DFT results

compound & symmetry & system & functional & remark & DOS near E$_F$ (about ±0.2 eV) [states/eV per atom] \\
\hline
ZrIn$_2$(001) slab & #141 & 6.8 Å thin film & PBEsol & doubtful & 0.504 \\